First-principles data

formula & space group & system & theory & remark & result \\
\hline
amorphous mixed oxide of indium, gallium and zinc in the atomic proportions 2:1:3 & - & O atom (of a hydroxyl; neighbours Ga at 2.02 Å (which has 6 O), Zn at 2.08 Å (4 O); H at 0.987 Å; 0.99 Å from the defect) at interstitial H (charge +1; as a hydroxyl; nearest metals Zn at 2.3 Å, Ga at 2.5 Å, Ga at 2.6 Å, In at 2.6 Å and In at 2.9 Å), 1 eV broadening, energy scale calibrated to ZnO's measured peak & LAK with a full core hole on r2SCAN geometries & not checked against measurements; a learned potential made the glass & X-ray absorption cross-section σ at O K-edge peak 1 of 2 1.51 Mb; σ$_{peak}$ (O K-edge, 2nd of 2 peaks) 0.87 Mb \\
La-substituted Pbca Hf$_{0.75}$Zr$_{0.25}$O$_{2}$ (antipolar orthorhombic), La/(all cations) = 6.25%, compensating O vacancy site fraction = 1.56% & - & stress-free, one quasi-random Hf23Zr7La2O63 cell & DFT (LDA) & not checked against measurements & total energy relative to the ferroelectric orthorhombic phase (Pca21) -10.2 meV per formula unit \\
amorphous Al2O3 with 7.2 OH per nm² & - & band of the O-H stretch of OH bonded to two Al (the higher in wavenumber of 2 such; one mode per cell), 1.1 nm² cell & rev-vdW-DF2 & one small patch, and a learned potential made the glass & average length of the stretching bonds 0.968 angstrom \\
rutile titanium dioxide & P4$_{2}$/mnm & pair made of aluminum substituting for titanium and fluorine substituting for oxygen, charge -1, spin 1/2, about C1 symmetry, nucleus: Ti with 6 O at 1.98 to 2.04 Å, with the most spin & DFT-HSE06 & - & ∫(ρ↑ − ρ↓) dV over the atom's Voronoi cell 0.733 electrons; s-orbital spin population in the atom's PAW sphere 0.007 electrons; p-orbital spin population in the atom's PAW sphere 0.006 electrons; d-projected spin magnetization within the atom's PAW sphere 0.712 electrons \\
molybdenum disilicide (MoSi$_{2}$) & I4/mmm & zirconium diffusion by exchange with a vacancy, on Mo's site, paired with a vacancy of Mo & RPBE on r2SCAN geometries & not checked against measurements; an upper bound; activation energies built on it missed their lab check & barrier to migration parallel to the (001) plane 5.64 eV; highest saddle-point energy for solute jumps, relative to the most stable solute–vacancy pair 3.63 eV \\
the aqueous cleavage of the Ti-O bond of Ti(OH)3-OTi(OH)3 (a cluster model of TiO2) by oxalic acid & - & 3 further explicit waters, etchant at 1 mol/L, a path on which the metal first binds the new group & LC-ωPBE-D3(BJ)/SMD//B3LYP-D4 & this method missed its lab check; the change with temperature is unreliable; the metal has fewer neighbors than in many solids, so may react far more easily than its film; the metal may hold too few waters; ωB97M-V's barriers on metals are below measured ones; forms with a further bridge, which can be much lower, were left out & log10 of the Eyring rate constant per bond (s⁻¹) at 80 °C and 1 M etchant 5.4 \\
gas-phase H$_{2}$O⁺ formation via e⁻ + NbF$_{5}$(OH$_{2}$) → NbF$_{5}$ + H$_{2}$O⁺ + 2e⁻ & - & - & CCSD(T)//ωB97X-D3(BJ) & not checked against measurements & thermodynamic threshold (T = 0 K) 13.36 eV \\
interstitial N at the metastable form of the coincidence interface of IrAl(110) with O-terminated α-quartz SiO2(0001) & - & one solute atom per 1.27 nm², matched at 10:6 surface cells, rotated by 0°, SiO2 strained by 1.4% and -0.6% & RPBE & the same calculation in r2SCAN missed its lab check; an idealized interface, with no sites tried inside the SiO2; the partner has distorted; the clean interface may be only metastable; the conductor would break within itself first; the fracture surfaces are metastable; the bare oxygen-rich face may have a lower form & Rice-Wang strengthening energy per solute atom (positive = strengthening, negative = embrittling), solute remaining on the IrAl surface -0.60 eV \\
aqueous [Ru(C2H8N2)2(H2O)2]²⁺ & - & octahedral, singlet, ligand bound by 4 amine N; ligand, in any protonation state: ethylenediamine & ωB97M-V/SMD//B3LYP-D4 with no outer waters & - & IAO charge on Ru 0.72 e; mean intrinsic atomic orbital charge per ethylenediamine ligand 0.49 e; average net charge per water ligand from IAO population analysis 0.15 e; IAO charge on the most positive H 0.431 e \\
reconstructed OH-terminated amorphous InGaZnO$_{4}$ & - & recoil ejection of OH from the surface, kick along the outward normal to the group OH as a whole, which has 2 O-Zn bonds to the surface and whose O lies 0.61 Å below the highest atom, 1.16 nm² cell at 0 K & r2SCAN molecular dynamics & not checked against measurements; a learned potential made the glass; the threshold for a recoil of one of its atoms alone could be quite different & threshold recoil energy E$_{th}$ 5.20 eV; threshold recoil energy divided by the unrelaxed removal energy 1.06 \\
SiGe:Zn (F-43m, [Zn] = 1.5×10²¹ cm⁻³, 6.25% of the Si sublattice) & - & ordered alloy, periodic array of neutral dopants, at the undoped r2SCAN lattice, no spin-orbit coupling & LAK on r2SCAN geometries & not checked against measurements & number of free holes per dopant atom 2 \\
gas-phase dissociative electron attachment e⁻ + GeCl3(SMe) → GeCl2(SMe)⁻ + Cl & - & - & CCSD(T)//ωB97X-D3(BJ) & not checked against measurements & thermodynamic threshold (T = 0 K) 0.46 eV \\
a free-standing (111) film of 8 cation layers cut from non-polar orthorhombic (Pbcn) Hf0.5Zr0.5O2 & - & indexed on a 4.9 × 5.7 × 5.2 Å cell, Hf and Zr in alternate planes, bare & r2SCAN+rVV10 & not checked against measurements; it may have no barrier to the lower form; only metastable & effective coordination number (ECoN) of cation layer 7 from the higher-vacuum-level surface 5.8; effective coordination number (ECoN) of cation layer 8 from the higher-vacuum-level surface 4.9 \\
adsorbate-free Ta (110) facet & - & C atom (in CH3Ga; bonded to 3 H and Ga) of reacted GaMe3 (split into CH3Ga (on Ta) and 2 × CH3 (on Ta)), coverage 0.81 per nm² & RPBE ΔSCF on r2SCAN+rVV10 geometries & not checked against measurements; other products may be lower; a charge-transfer final state, so the main line may lie higher & work-function-corrected C 1s BE shift (adsorbate-free surface Φ added) relative to C coordinated to 3 H and one Ga in trimethylgallium (TMG) vapor -1.11 eV \\
reaction Ni(iPr-dad)2(g) + 1/2 Si2Cl6(g) + 7/2 H2(g) → NiSi(s) + 4 CH3CCH(g) + 2 C2H4(g) + 3 HCl(g) + 4 NH3(g) & - & iPr-dad: 1,4-diisopropyl-1,4-diazabutadiene & ωB97M-V with measured sublimation enthalpies and rev-vdW-DF2's formation energy of the solid & this method missed its lab check & enthalpy of reaction at 298 K 7.78 eV \\
clean Si$_{0.5}$Ge$_{0.5}$(100)-p(2×2) with asymmetric dimers after uptake of 3.3 H/nm² & - & 1.23 nm² cell & HSE06//r2SCAN+rVV10 & one random arrangement of the alloy; r2SCAN+rVV10 missed its lab check on level shifts & ΔE$_{vac}$ vs. the unmodified surface (referenced to the potential deep in the slab) -0.12 eV \\
monoclinic zirconia & - & gallium substituting for zirconium, charge +1, spin 1, about C1 symmetry, nucleus: O with 1 Ga at 1.98 Å and 3 Zr at 2.24 to 2.41 Å, 2.86 Å from the atom with the most spin & r2SCAN on HSE06 geometries & a lower, rearranged state exists; in a test radical the isotropic part was over 25% off the all-electron value & ¹⁷O isotropic hyperfine coupling constant -4.17 MHz; axial component of the ¹⁷O hyperfine tensor, (A∥ − A$_{iso}$)/2 -4.84 MHz \\
surplus Co atom in BPSG with three B and two P atoms per 14 Si atoms & - & charge 0, mean over cells & r2SCAN+rVV10 on r2SCAN geometries & not checked against measurements; the glass is a bond-switching model & migration barrier over 10 Å from the lowest-energy site 2.13 eV \\
gaseous RhBr2 & - & name: rhodium dibromide & binary-encounter-Bethe (BEB) theory on G0W0 levels//ωB97X-D3(BJ) & not checked against measurements & Maxwellian electron-impact ionization rate coefficient at T$_{e}$ = 2 eV 4.9e-16 m³/s; Maxwellian electron-impact ionization rate coefficient at T$_{e}$ = 3 eV 4e-15 m³/s; Maxwellian electron-impact ionization rate coefficient at T$_{e}$ = 5 eV 2.4e-14 m³/s; Maxwellian electron-impact ionization rate coefficient at T$_{e}$ = 10 eV 1.1e-13 m³/s \\
gaseous Co(CO)2(NO)(OH2) & - & name: aquadicarbonyl(nitrosyl)cobalt & binary-encounter-Bethe (BEB) theory on Hartree-Fock orbitals with an ωB97M-V threshold & not checked against measurements; its ionization threshold is unsure; Hartree-Fock's electronic state differs from DFT's, so it's rougher; spin-contaminated & total ionization cross section at an incident electron energy of 8 eV 0.0561 Å²; total ionization cross section at an incident electron energy of 10 eV 0.380 Å²; total ionization cross section at an incident electron energy of 12 eV 0.806 Å²; total ionization cross section at an incident electron energy of 15 eV 1.44 Å²; total ionization cross section at an incident electron energy of 20 eV 3.00 Å² \\
amorphous In-Ga oxide (In:Ga = 2:1) & - & O atom (neighbours Ga at 1.97 Å (which has 6 O), In at 2.06 Å (5 O), In at 2.22 Å (6 O), Ga at 2.30 Å (5 O); 2.05 Å from the defect) at an O vacancy (charge +2; the missing O was bonded to 2 In and 1 Ga; nearest metals In at 2.2 Å, In at 2.2 Å, Ga at 2.9 Å, In at 3.1 Å and Ga at 3.2 Å) & LAK ΔSCF on r2SCAN geometries & not checked against measurements; a learned potential made the glass; without the cell's charged background, about 0.2 eV higher per unit of positive charge & oxygen 1s core-level binding energy minus its mean value in the film without defects -0.05 eV \\
zinc-blende aluminum arsenide & F-43m & copper substituting for aluminum, in its lowest form at each charge & DD-r2SCAN & the spin is unsure; not checked against measurements & lowest eigenvalue of the elastic dipole tensor in charge state 0 (positive for lattice expansion) -4.2 eV; second-largest principal component of the elastic dipole tensor for charge state 0 (positive if the defect expands the lattice) -3.4 eV; maximum eigenvalue of the elastic dipole tensor P$_{ij}$ for q = 0 (positive = expansive) 2.4 eV \\
hydroxylated α-cristobalite SiO$_{2}$(101) (single silanols, 4.9 OH/nm²) & - & band of the bend of OH bonded to Hf and Si (the higher in wavenumber of 2 such; one mode per cell) at the reacting site before the step Hf-O-H* + SiMe3(NMe2) → Hf-O-SiMe3* + HNMe2 (earlier: HfCl4 binds at O-H and loses Cl as HCl, then H2O replaces the grafted group's Cl with OH, releasing HCl (three times)), 1.6 nm² cell & r2SCAN+rVV10 & such values missed their lab check in r2SCAN+rVV10 & harmonic wavenumber 1005 cm⁻¹ \\
CH$_{3}$CH$_{2}$OH + F → CH$_{3}$CH$_{2}$O + HF reaction with all species adsorbed on Pt(111) & - & - & harmonic transition-state theory on rev-vdW-DF2 & this method missed its lab check on barriers & log10 of the reverse reaction rate per site in s⁻¹ at unit coverages and 300 °C 10.9 \\